Calculated properties

formula & symmetry & case & theory & remark & result \\
\hline
C$_{22}$H$_{32}$Te$_{4}$ & P$\bar{1}$, #2 & - & r²SCAN+D3(BJ) & - & CBM effective mass 2.35 m₀ \\
wurtsalt ZrZnN$_{2}$ & - & - & DFT-PBEsol & - & hole eff. mass (directional harmonic avg.) 0.456 m₀; Voigt–Reuss–Hill shear modulus 85.80 GPa; modulus of elasticity (Hill average) 224.3 GPa; elastic constant C$_{11}$ 365.3 GPa; elastic constant C$_{12}$ 132.6 GPa \\
MnMg$_{3}$O$_{4}$ & Pmmm, #47 & - & hybrid DFT (HSE06) & - & theoretical energy gap 3.90 eV \\
Ti$_{2}$WHfSi$_{4}$ & Pmm2, #25 & under 6 GPa & vdW-DF3-opt2 & - & average DOS within approximately ±0.2 eV of the Fermi level 0.462 states/eV per atom \\
Hf3ScP4 & P3m1 & - & PET-OMAD-S (machine-learned potential) & - & E$_{f}$ -1.41 eV/atom \\
Ni$_{2}$Ti & Immm, #71 & in the VNi$_{2}$ lattice & DFT-PBEsol & - & average nearest-neighbor distance ⟨d$_{NN}$⟩ 2.464 Å; mean distance d$_{avg}$ of the 12 nearest atoms from the Ti site 2.501 Å \\
RhPbBaGe$_{2}$ & I4mm, #107 & - & hybrid DFT (HSE06) & - & theoretical energy gap 0.00 eV \\
Ir$_{4}$FeCa$_{2}$Ge$_{3}$ & P$\bar{4}$m2, #115 & - & PET-OMat-S (machine-learned potential) & - & E$_{f}$ -0.54 eV/atom \\
BaSr3Zr4O12 & P-42m & +1% biaxial strain in the (001) plane & DFT (r2SCAN) & - & theoretical energy gap 4.03 eV \\
GeSb$_{4}$S$_{7}$ & P$\bar{3}$m1, #164 & (0001) in-plane biaxial strain of -0.75% & EV93 & - & CBM effective mass 0.27 m₀ \\
Sn4PdNiOs2Ta4 & I-4, no. 82 & - & r²SCAN+rVV10 & doubtful & hole eff. mass (directional harmonic avg.) 0.465 m₀ \\
Ni$_{9}$Y$_{2}$Mg & R3m, #160 & - & DFT-PBEsol & - & theoretical energy gap 0.00 eV \\